First-principles data

Formula  Symmetry  Method  Average volume per atom [Å³/atom]
monoclinic MoCoNi2O6  C2/m, no. 12  r²SCAN+U  10.9